Simulation summary

| crystal | system | theory | remark | ²⁹Si isotropic hf coupling (Axx + Ayy + Azz)/3 [MHz] | anisotropic HF interaction constant b for ²⁹Si (defined by A∥ = a + 2b) [MHz] |
|---|---|---|---|---|---|
| 4H-CSi | complex formed by silicon-site scandium and oxygen in an interstitial position, 4H polytype, charge +1, spin 1, on the quasi-cubic site of Si, about C1 symmetry, nucleus: Si with 4 C at 1.83 to 1.88 Å, 1.83 Å from the atom with the most spin, mean of 2 alike | HSE | the ground state is unsure; the isotropic part lacks core polarization | 13.4 | -0.30 |